First-principles data

According to r2SCAN, an As-on-P substitution (site 2 of 2) in Ga₃NP₂ [No. 146] (substituted fraction x = 1/8) has a cell length a of 6.289 angstrom, a lattice constant c of 17.97 angstrom, an average distance from the dopant site to its 4 nearest neighbors of 2.442 angstrom and a ΔV_atom/V_atom of 0.874 %.
At the PBEsol level, a Ba-on-K substitution (site 2 of 2) in BiInK₂Cl₆ [No. 146] (substituted fraction x = 1/8) (remark: doubtful) shows a cell spin magnetic moment of 0.247 μ_B and a max. atomic spin moment ms of 0.049 μ_B.
At the r2SCAN level, an Al-on-Zn substitution in GaZnRu₂Sc₄ [No. 166] (substituted fraction x = 1/4) shows a cell length a of 4.612 angstrom, a lattice constant c of 22.61 angstrom, an average distance from the dopant site to its 8 nearest neighbors of 2.844 angstrom and a ΔV_atom/V_atom of 0.343 %.
At the LDA level, Ba2Sr2P2O [I4/mmm] shows an E_form of -1.71 eV atom⁻¹.
According to LDA, the (112̄0) face of Hf₄GePN₂ [No. 187] (8.2-Å-thick slab) has a theoretical band gap of 0.00 eV.
At the AM05 level, CuCoTi₂ [No. 225] shows a DOS near EF (about ±0.4 eV) of 1.222 states/eV per atom.
According to vdW-DF-C09, MoN [No. 221] has a DOS near EF (about ±0.4 eV) of 0.366 states/eV per atom.
At the HSE06 level, a Nb-on-Pd substitution (next to 9 Pd and 5 Ti) in Pd₅Ti₃ [No. 123] (substituted fraction x = 1/20) shows an energy of substitution of 2.47 eV.